LDA predicts that an α-In$_{2}$Se$_{3}$-type In$_{2}$Te$_{3}$ monolayer (in a form that is polar, but stacked as AbBaC, on the polar form's lattice) (remark: not checked against measurements; the gap closes away from the polar form, so it's sensitive to the k-mesh) has an E − E$_{polar}$ of 16.84 meV per 5-atom cell.
LDA predicts that Ga$_{2}$Se$_{2}$Te quintuple layer of α-In$_{2}$Se$_{3}$ type (Te-Ga-Se-Ga-Se from the top) (AbCaB (6-fold/6-fold, centred middle anion) vs. polar phase with 4-fold metal at bottom, variable cell) (remark: not checked against measurements; rough, as the gap is nearly or fully closed; the gap closes away from the polar form, so it's sensitive to the k-mesh) has an E − E$_{polar}$ of 189.00 meV per 5-atom cell.